PBEsol run on RuIr in No. 166, (11-20) surface plane, film thickness 5.4 Å (remark: doubtful: it includes the strain energy of another functional's geometry) finished: specific surface energy = 3.34 J/m2
PET-OMat-S (machine-learned potential) run on ZrCo6Si4Ge2 in No. 156 finished: mean atomic volume = 12.4 Å3/atom